Computed values

1. amorphous Hf83La12Al5 oxide: r²SCAN (remark: a learned potential made the glass) ε_s 19.366